According to r²SCAN, monoclinic ZrHf₆N₇ (C2/m) ((001) biaxial strain, ε = +1.6%) has a longest Hf bond length in the first coordination shell of 2.298 angstrom and a (001) out-of-plane strain of -1.061 %.

At the GGA-PBEsol level, hexagonal close-packed zinc (-1% uniaxial strain parallel to [0001]) shows a lowest Γ-point phonon frequency excluding acoustic modes (imaginary reported as negative) of 79.56 cm-1.

At the GGA-PBEsol level, γ-dicalcium silicate (Pnma) ((100) biaxial strain, ε = -2%) shows an electron effective mass m* of 0.55 m_e.

According to GGA-PBE, TaNbC2 (P-6m2) has an E_form of -0.48 eV/atom.

At the GGA-PBEsol level, tetragonal SnZrPb₂O₆ (P4/mmm) (using the Pb₂TiSnO₆ cell parameters) shows a calculated VBM–CBM gap of 2.40 eV.

At the PET-OMAD-S (machine-learned potential) level, monoclinic Ge₂In₂STe₄ (Cm) (remark: without LO-TO splitting) shows an ω_max(Γ) of 247 cm-1.

According to AM05, Co2Cu2InGa (P-6m2) has a net magnetization of 0.33 μ_B/atom.

According to r²SCAN, monoclinic Mn₂SWO₇ (P2₁) has a maximum spin magnetic moment on a single atom of 4.550 μ_B.

According to SevenNet-l3i5 (machine-learned potential), SnSiC2 (P63mc) has a volume per atom of 13.2 Å^3/atom.

At the r²SCAN level, Bi4Ti3O12 (C2/m) (+0.8% biaxial strain in the (001) plane) shows a calculated lowest direct bandgap of 2.825 eV.

According to MACE-MPA-0 (machine-learned potential), anti-Ruddlesden-Popper Ba₄Sb₂O (uniaxial ε_[110] = +3%, ε⊥ = 0) has a strain energy per atom of 6.018 meV per atom and a uniaxial tensile stress (negative in compression) of 1.676 GPa.

At the rSCAN level, KRbCd2F6 (Fm-3m) (on the lattice of KRbMn2F6) shows a calculated lowest direct bandgap of 3.882 eV.